Simulation summary

We ran r2SCAN on Pd5InSe (space group P4/mmm, tetragonal) and found that its Se 4p orbital occupancy per atom is 4.3 and its selenium 4p band centre (filled states only, Fermi level at zero) is -5.59 eV.
When LaMgSn6 (space group P4/mmm, tetragonal) is calculated with r2SCAN, the Sn 5p orbital occupancy per atom is 2.5 and the tin 5p band centre (filled states only, Fermi level at zero) is -3.06 eV.
We ran r2SCAN on BaSF (space group C2/m, monoclinic) and found that its Ba 5p orbital occupancy per atom is 6.0, its occupied Ba 5p band centre relative to the VBM is -11.93 eV, its S 3p orbital occupancy per atom is 4.7, its occupied S 3p band centre relative to the VBM is -2.10 eV, its F 2p orbital occupancy per atom is 5.8 and its occupied F 2p band centre relative to the VBM is -4.38 eV.
We ran r2SCAN on NbPd9Bi2 (space group P4/mmm) and found that its Bi 6p orbital occupancy per atom is 3.1 and its bismuth 6p band centre (filled states only, Fermi level at zero) is -4.22 eV.
We ran r2SCAN on CaLaYAg (space group P4mm, tetragonal) and found that its La 5d orbital occupancy per atom is 2.5, its lanthanum 5d band centre (filled states only, Fermi level at zero) is -0.86 eV, its La 4f orbital occupancy per atom is 0.1, its lanthanum 4f band centre (filled states only, Fermi level at zero) is -0.61 eV, its Y 4d orbital occupancy per atom is 2.1 and its yttrium 4d band centre (filled states only, Fermi level at zero) is -1.23 eV.
We ran r2SCAN+rVV10 on C21H15BrN2S (space group P-1, triclinic) and found that its C 2p orbital occupancy per atom is 2.8, its occupied C 2p band centre relative to the VBM is -5.49 eV, its H 1s orbital occupancy per atom is 0.7, its occupied H 1s band centre relative to the VBM is -6.58 eV, its N 2p orbital occupancy per atom is 3.4 and its occupied N 2p band centre relative to the VBM is -5.18 eV.
When Y3MgAu3In2 (space group Amm2, orthorhombic) is calculated with r2SCAN, the In 5p orbital occupancy per atom is 2.6 and the indium 5p band centre (filled states only, Fermi level at zero) is -2.59 eV.
When ZrNbTe4 (space group C2/m, monoclinic) is calculated with r2SCAN+rVV10, the Te 5p orbital occupancy per atom is 4.2 and the tellurium 5p band centre (filled states only, Fermi level at zero) is -2.99 eV.
We ran r2SCAN on La6CoIr2Au (space group R3, rhombohedral) and found that its Ir 5d orbital occupancy per atom is 8.0, its iridium 5d band centre (filled states only, Fermi level at zero) is -2.74 eV, its Au 5d orbital occupancy per atom is 9.5 and its gold 5d band centre (filled states only, Fermi level at zero) is -5.24 eV.
We ran r2SCAN on ScPt9Al2 (space group P4/mmm, tetragonal) and found that its Sc 3d orbital occupancy per atom is 1.9, its scandium 3d band centre (filled states only, Fermi level at zero) is -3.10 eV, its Pt 5d orbital occupancy per atom is 9.0, its platinum 5d band centre (filled states only, Fermi level at zero) is -3.56 eV, its Al 3p orbital occupancy per atom is 2.1 and its aluminum 3p band centre (filled states only, Fermi level at zero) is -5.05 eV.
We ran r2SCAN on Ti8ZnC4 (space group C2/m, monoclinic) and found that its Ti 3d orbital occupancy per atom is 2.8, its titanium 3d band centre (filled states only, Fermi level at zero) is -1.99 eV, its Zn 3d orbital occupancy per atom is 9.9, its zinc 3d band centre (filled states only, Fermi level at zero) is -6.71 eV, its C 2p orbital occupancy per atom is 3.4 and its carbon 2p band centre (filled states only, Fermi level at zero) is -3.47 eV.
We ran r2SCAN on Nb2Mo8Ga (space group C2/m, monoclinic) and found that its Nb 4d orbital occupancy per atom is 4.1, its niobium 4d band centre (filled states only, Fermi level at zero) is -2.38 eV, its Mo 4d orbital occupancy per atom is 5.2, its molybdenum 4d band centre (filled states only, Fermi level at zero) is -2.58 eV, its Ga 4s orbital occupancy per atom is 1.1 and its gallium 4s band centre (filled states only, Fermi level at zero) is -7.34 eV.
We ran r2SCAN on Ca3Mg3Ga8 (space group Immm, orthorhombic) and found that its Ga 4s orbital occupancy per atom is 1.2, its gallium 4s band centre (filled states only, Fermi level at zero) is -6.60 eV, its Ga 4p orbital occupancy per atom is 2.6 and its gallium 4p band centre (filled states only, Fermi level at zero) is -3.04 eV.
We ran r2SCAN+U+rVV10 on KFe3Cl8 (space group C2/m, monoclinic) and found that its K 3p orbital occupancy per atom is 6.0, its potassium 3p band centre (filled states only, Fermi level at zero) is -12.83 eV, its Fe 3d orbital occupancy per atom is 6.1, its iron 3d band centre (filled states only, Fermi level at zero) is -5.04 eV, its Cl 3p orbital occupancy per atom is 5.6 and its chlorine 3p band centre (filled states only, Fermi level at zero) is -3.08 eV.
When C10H11BrO (space group P21, monoclinic) is calculated with r2SCAN+rVV10, the C 2p orbital occupancy per atom is 2.9, the occupied C 2p band centre relative to the VBM is -4.34 eV, the H 1s orbital occupancy per atom is 0.7, the occupied H 1s band centre relative to the VBM is -5.11 eV, the O 2p orbital occupancy per atom is 4.8 and the occupied O 2p band centre relative to the VBM is -3.61 eV.
When Si (space group P21/m, monoclinic) is calculated with r2SCAN, the Si 3p orbital occupancy per atom is 2.8 and the occupied Si 3p band centre relative to the VBM is -3.50 eV.